When a Ga dangling bond (backed by three N) near the interface of SiO2 on GaN(1-100) (0.7 Å into the GaN from interface 2) is calculated with HSE06 hybrid DFT (remark: one site in one model; shallow levels aren't counted), the stable charge state q at EF = EV (GaN) is 1 e and the favored charge state under n-type-limit conditions, EF = EC of GaN is 0.00 e.

We ran HISS on an O vacancy near the interface of Al2O3 on GaN(0001) (2.9 Å into the amorphous Al2O3 from interface 2, the N face, (000-1), of GaN against Al2O3, at a site bonded to 3 Al) (remark: one site in one model; shallow levels aren't counted; includes a wider rearrangement of the stack; a lower structure may be missing) and found that its stable charge state q at EF = EV (GaN) is 2 e and its favored charge state under n-type-limit conditions, EF = EC of GaN is 0.00 e.